According to r²SCAN, Cu<sub>7</sub>Ag (No. 123) (remark: without LO-TO splitting) has a top optical phonon of 241 cm⁻¹.